{"compound": "Ba₂ZrS₂Te₂", "space_group": "I4/mmm", "method": "HSE06", "computed minimum direct band gap [eV]": 0.642}
{"compound": "Tl₂PbCl₆", "space_group": "P3̄m1", "method": "HSE06", "lowest optical-branch frequency at the BZ center (negative for an imaginary mode) [cm⁻¹]": -29.68}
{"compound": "Cd₄SnSe₅", "space_group": "Imm2", "method": "MACE-MPA-0+D3(BJ) (machine-learned potential)", "remark": "without LO-TO splitting", "highest-frequency Γ mode without LO–TO splitting [cm⁻¹]": 184}
{"compound": "In5P3Sb2", "space_group": "I-4m2", "method": "r2SCAN+D4", "remark": "doubtful: the gap is so narrow that the bands may be inverted", "electron effective mass [m0]": 0.03}
{"compound": "Y₂PtCu", "space_group": "Amm2", "method": "PET-OMAD-S (machine-learned potential)", "polycrystalline shear modulus in the Voigt-Reuss-Hill approximation [GPa]": 26.33, "Hill-averaged Young's modulus [GPa]": 71.72, "polycrystalline Poisson's ratio ν (Hill average)": 0.362, "longitudinal wave velocity of the polycrystalline aggregate [km s⁻¹]": 3.769, "polycrystalline transverse sound velocity [km s⁻¹]": 1.753, "θD^el [K]": 212.6}
{"compound": "Nb5Ta2", "space_group": "R-3m", "method": "r2SCAN", "near-Fermi-level density of states (DOS, window half-width ≈ 0.2 eV) [states/eV per atom]": 1.383}
{"compound": "Hf₂Cr₃Mn", "space_group": "R3̄m", "system": "+3.6% uniaxial strain along [11-20], other dimensions held", "method": "HSE06", "computed E_gap [eV]": 0.00}
{"compound": "BaTiPb₂O₆", "space_group": "P4mm", "method": "r2SCAN", "cell volume per atom [Å³ per atom]": 14.7}
{"compound": "AgAuBr₂Cl₂", "space_group": "P1̄", "method": "r2SCAN+D3(BJ)", "directionally averaged hole effective mass (harmonic mean) [m0]": 1.180, "highest Γ-point phonon frequency of the simulation cell [cm⁻¹]": 336.7, "alloy formation enthalpy from the C2/c parent compounds AgAuCl₄ and AgAuBr₄ [meV atom⁻¹]": 2.582}
{"compound": "Zr2ZnGa5", "space_group": "Cmmm", "method": "PBEsol", "cell volume per atom [Å³ per atom]": 16.8}
{"compound": "NaAcPb₂S₄", "space_group": "I4/mmm", "method": "HSE06", "computed E_gap [eV]": 1.44}
{"compound": "MgScTi", "space_group": "I4mm", "method": "PET-MAD-S 1.6 (machine-learned potential)", "polycrystalline shear modulus in the Voigt-Reuss-Hill approximation [GPa]": 29.32, "Hill-averaged Young's modulus [GPa]": 75.10, "elastic stiffness c11 [GPa]": 111.4, "elastic stiffness c12 [GPa]": 10.36, "elastic stiffness c13 [GPa]": 48.50, "elastic stiffness c33 [GPa]": 76.41}